Q: What does DFT (r2SCAN) give for Sc₃ZrC₂Sb₂ in P3m1?
A: The ε2 at 0.5 eV excluding the intraband (Drude) term is 62, the ε2 at 0.75 eV excluding the intraband (Drude) term is 43, the ε2 at 1 eV excluding the intraband (Drude) term is 26, the ε2 at 1.25 eV excluding the intraband (Drude) term is 20, the ε2 at 1.5 eV excluding the intraband (Drude) term is 20 and the ε2 at 2 eV excluding the intraband (Drude) term is 13.